Computed values

Formula	Case	Method	Remark	Initial-state In 3d binding-energy shift from the perfect crystal (mean over 4 atoms 3.4 Å from the defect's centre, the lower in value of 2 sorts there) [eV]	Initial-state In 3d binding-energy shift from the perfect crystal (mean over 2 atoms 3.4 Å from the defect's centre, the higher in value of 2 sorts there) [eV]	Initial-state In 3d binding-energy shift from the perfect crystal (one atom 3.8 Å from the defect's centre) [eV]
cubic In2O3	Nb substitutional on In, charge state +2, at the In site coordinated by 6 O at 2.13–2.23 Å	r²SCAN	such values missed their lab check, which had only other elements	0.76	0.85	0.68